Simulation summary

crystal	space group	functional	percentage of the positive CTE contribution offset by negative-Grüneisen modes at 300 K (r2SCAN) [%]	orientationally averaged coefficient of linear thermal expansion αL at 300 K from fully quasiharmonic r²SCAN calculations [10⁻⁶/K]
hexagonal AlB8Nb3	P6/mmm	r2SCAN	0.00	7.0